Simulation summary

According to binary-encounter-Bethe (BEB) theory on G0W0 levels//ωB97X-D3(BJ), gaseous Ti(OtBu)2 (name: bis(tert-butoxo)titanium) (remark: not checked against measurements) has a maximum total electron ionization cross section σ_max of 31.7 Å² and an E(σ_max) for electron-impact ionization of 76 eV.
At the binary-encounter-Bethe (BEB) theory on G0W0 levels//ωB97X-D3(BJ) level, gaseous WCp2H (name: bis(cyclopentadienyl)hydridotungsten) (remark: not checked against measurements) shows a maximum total electron ionization cross section σ_max of 32.8 Å² and an E(σ_max) for electron-impact ionization of 66 eV.
According to binary-encounter-Bethe (BEB) theory on Hartree-Fock orbitals with an ωB97M-V threshold, gaseous GaF2(NH2) (name: amidodifluorogallium) (remark: this method missed its lab check) has a maximum total electron ionization cross section σ_max of 6.71 Å².
According to binary-encounter-Bethe (BEB) theory on G0W0 levels//ωB97X-D3(BJ), gaseous ZrCpH3 (name: (cyclopentadienyl)trihydridozirconium) (remark: not checked against measurements) has a maximum total electron ionization cross section σ_max of 18.2 Å² and an E(σ_max) for electron-impact ionization of 68 eV.